Formula; Space group; Case; Functional; Remark; Result
monoclinic C₁₂H₁₀N₂O₄SZn(001) surface; C2/c, no. 15; outermost layer O, subsurface O and ZnS, from the bulk band edges; HSE06; -; ionization potential 8.0 eV
rhombohedral BaNi₃V₂O₈(OH)₂(0001) surface; R3̄m, no. 166; outermost layer half a layer of BaO₂, subsurface H; r²SCAN+U; -; on-site magnetic moment μ of the outermost Ni atoms 1.67 Bohr magnetons
Ga2Al4O9; P-3c1; (10-10) surface, ending in O over Al2O2, from the bulk band edges; r2SCAN; -; ionization potential 8.1 eV
trigonal ordered Ga₀.₅Al₀.₅N; P3m1, no. 156; nitrogen-on-gallium antisite defect (NGa); HSE06; -; "ε(2+/+) − Ev 0.84 eV; Ec − ε(2+/+) 3.37 eV; ε(+/0) − Ev 1.99 eV; donor ionization energy (+/0) 2.22 eV"
monoclinic TlIn₃S₅(100) surface; C2/m, no. 12; outermost layer TlS, subsurface In, from the bulk band edges; r2SCAN; -; ionization potential 6.2 eV
monoclinic Sr₂PtIrO₆(311̄) surface; C2/m, no. 12; outermost layer O, subsurface O, O and Sr, from the bulk band edges; HSE06; -; electron affinity (EA) 4.4 eV
triclinic CaP₁₅; P1̄, no. 2; -; r²SCAN+rVV10; -; "exfoliation energy 25.3 meV/Å^2; exfoliation energy E_exf 47 meV/atom; N(EF) of the monolayer 0.33 per eV per atom; monolayer work function 4.12 eV; single-layer thickness (outermost atoms, center to center) 9.71 Å"
monoclinic Hg₃ZrS₂Cl₆(001) surface; P2₁/c, no. 14; outermost layer Hg, subsurface SCl; r²SCAN+rVV10; -; vertical relaxation of surface mercury (negative towards the centre of the slab) -0.77 Å
monoclinic Ac₃Si₂S₈I; C2/c, no. 15; magnesium at the actinium position (MgAc), on the 8f position with (x, y, z) = (0.2, 0.38, 0.68); HSE06; -; "ε(+/-) − Ev 1.09 eV; Ec − ε(+/-) 2.91 eV"
monoclinic TiSn₉O₂₀; C2/m, no. 12; oxygen vacancy (VO), 4i, frac. coords. 0.06 0 0.25, growth conditions minimizing the defect's E_form; r²SCAN with HSE06 band edges; -; "defect formation energy of the +2 charge state for EF at the valence band edge -3.36 eV; defect formation energy of the 0 charge state for EF at the valence band edge 1.79 eV"
emplectite (BiCuS₂); -; (001) facet, outermost layer S, subsurface Cu; r²SCAN+rVV10; -; E_surf 0.4 J/m2
tetragonal In₂AlAs₃; I4̄m2, no. 119; chromium at the indium position (CrIn); r²SCAN+rVV10 with HSE06 band edges; -; "ε(+/0) − Ev 0.05 eV; donor ionization energy (+/0) 1.07 eV; acceptor ionization energy (0/-) 0.88 eV; Ec − ε(0/-) 0.24 eV"
orthorhombic SrCu₂O₃(110) surface; Cmmm, no. 65; outermost layer half a layer of O, subsurface Cu, O and Sr, from the bulk band edges; r2SCAN; -; electron affinity (EA) 4.5 eV
Ni3Cu; R-3m; (10-14) surface, ending in Ni3Cu over Ni3Cu; r2SCAN; -; E_surf 2.0 J/m2
rhombohedral Ba₈Pt₃P; R3̄m, no. 166; -; r²SCAN+rVV10; -; "exfoliation energy 34.6 meV/Å^2; exfoliation energy E_exf 211 meV/atom; exfoliation energy for a more favorable stacking order 34.9 meV/Å^2; N(EF) of the monolayer 1.23 per eV per atom; monolayer work function 2.60 eV"
fluorite CaF₂; -; defect pair of yttrium at the calcium position and yttrium at the calcium position (YCa–YCa); HSE06; shallow levels aren't counted; highest charge state in which the defect is stable 2 e